At the r2SCAN+rVV10 with HSE06 band edges level, GeS on PtSTe shows a conduction band lineup (GeS measured from PtSTe) of 0.672 eV. According to r2SCAN+rVV10 with HSE06 band edges, a HfSSe/SnS2 heterobilayer has a conduction band lineup (HfSSe measured from SnS2) of 0.134 eV. According to r2SCAN+rVV10 with HSE06 band edges, PtTeSe on GaSe has a conduction band lineup (PtTeSe measured from GaSe) of -1.111 eV. At the r2SCAN+rVV10 with HSE06 band edges level, a MoSeTe/HfS2 heterobilayer (remark: unreliable, as it has next to no gap) shows a conduction band lineup (MoSeTe measured from HfS2) of 1.329 eV. At the r2SCAN+rVV10 with HSE06 band edges level, a WSTe/WSe2 heterobilayer shows a conduction band lineup (WSTe measured from WSe2) of 0.498 eV. According to r2SCAN+rVV10 with HSE06 band edges, a PdSe2/WSe2 heterobilayer has a conduction band lineup (PdSe2 measured from WSe2) of -0.154 eV. According to r2SCAN+rVV10 with HSE06 band edges, a MoxW1−xS2 (x = 0.75)/PtSe2 heterobilayer has a conduction band lineup (Mo0.75W0.25S2 measured from PtSe2) of 0.070 eV. At the r2SCAN+rVV10 with HSE06 band edges level, a WSe2/antimonene heterobilayer shows a conduction band lineup (WSe2 measured from antimonene) of -0.090 eV. At the r2SCAN+rVV10 with HSE06 band edges level, a ZrSeS/Sb2Te3 heterobilayer shows a conduction band lineup (ZrSeS measured from Sb2Te3) of -0.243 eV. According to r2SCAN+rVV10 with HSE06 band edges, a HfSSe/MoxW1−xTe2 (x = 0.75) heterobilayer has a conduction band lineup (HfSSe measured from Mo0.75W0.25Te2) of -1.022 eV. At the r2SCAN+rVV10 with HSE06 band edges level, BiI3 on In2Se3-oct shows a conduction band lineup (BiI3 measured from In2Se3-oct) of 0.710 eV. At the r2SCAN+rVV10 with HSE06 band edges level, a PtTe2/MoxW1−xSe2 (x = 0.75) heterobilayer shows a conduction band lineup (PtTe2 measured from Mo0.75W0.25Se2) of -0.155 eV. At the r2SCAN+rVV10 with HSE06 band edges level, SiH on WSTe shows a conduction band lineup (SiH measured from WSTe) of 0.314 eV. At the r2SCAN+rVV10 with HSE06 band edges level, WS2 on Mo0.25W0.75Te2 shows a conduction band lineup (WS2 measured from Mo0.25W0.75Te2) of -0.174 eV. According to r2SCAN+rVV10 with HSE06 band edges, a GaSe/PtSe2 heterobilayer has a conduction band lineup (GaSe measured from PtSe2) of 0.694 eV. According to r2SCAN+rVV10 with HSE06 band edges, PtTe2 on MoSeTe has a conduction band lineup (PtTe2 measured from MoSeTe) of -0.412 eV. According to r2SCAN+rVV10 with HSE06 band edges, a WS2/WSeTe heterobilayer has a conduction band lineup (WS2 measured from WSeTe) of -0.593 eV. According to r2SCAN+rVV10 with HSE06 band edges, a WSe2/Cu2WS4 heterobilayer has a conduction band lineup (WSe2 measured from Cu2WS4) of 0.315 eV. At the r2SCAN+rVV10 with HSE06 band edges level, a WSSe/ZrSe2 heterobilayer shows a conduction band lineup (WSSe measured from ZrSe2) of 1.537 eV. According to r2SCAN+rVV10 with HSE06 band edges, a HfSeS/MoTeSe heterobilayer has a conduction band lineup (HfSeS measured from MoTeSe) of -0.529 eV. At the r2SCAN+rVV10 with HSE06 band edges level, a MoS2/MoxW1−xSe2 (x = 0.75) heterobilayer shows a conduction band lineup (MoS2 measured from Mo0.75W0.25Se2) of -0.408 eV. According to r2SCAN+rVV10 with HSE06 band edges, HfS3 on GaS has a conduction band lineup (HfS3 measured from GaS) of -1.104 eV. According to r2SCAN+rVV10 with HSE06 band edges, a PtSe2/MoS2 heterobilayer has a conduction band lineup (PtSe2 measured from MoS2) of 0.026 eV. At the r2SCAN+rVV10 with HSE06 band edges level, a MoTeSe/WS2 heterobilayer shows a conduction band lineup (MoTeSe measured from WS2) of -0.367 eV. At the r2SCAN+rVV10 with HSE06 band edges level, an In2Se3-tet/In2Se3-oct heterobilayer (remark: unreliable, as it has next to no gap) shows a conduction band lineup (In2Se3-tet measured from In2Se3-oct) of 1.236 eV. At the r2SCAN+rVV10 with HSE06 band edges level, a WSi2N4/SnSe2 heterobilayer (remark: unreliable, as it has next to no gap) shows a conduction band lineup (WSi2N4 measured from SnSe2) of 2.067 eV. At the r2SCAN+rVV10 with HSE06 band edges level, a PtSe2/SnSb2Te4 heterobilayer shows a conduction band lineup (PtSe2 measured from SnSb2Te4) of 0.456 eV. According to r2SCAN+rVV10 with HSE06 band edges, a PtSeS/MoxW1−xTe2 (x = 0.75) heterobilayer has a conduction band lineup (PtSeS measured from Mo0.75W0.25Te2) of -0.785 eV. At the r2SCAN+rVV10 with HSE06 band edges level, a HfS3/HfS2 heterobilayer shows a conduction band lineup (HfS3 measured from HfS2) of 0.231 eV. At the r2SCAN+rVV10 with HSE06 band edges level, an antimonene/MoS2 heterobilayer shows a conduction band lineup (antimonene measured from MoS2) of 0.691 eV. At the r2SCAN+rVV10 with HSE06 band edges level, a BiOBr/In2Se3-tet heterobilayer shows a conduction band lineup (BiOBr measured from In2Se3-tet) of -0.888 eV. At the r2SCAN+rVV10 with HSE06 band edges level, a ZrSe2/PtS2 heterobilayer shows a conduction band lineup (ZrSe2 measured from PtS2) of -0.641 eV.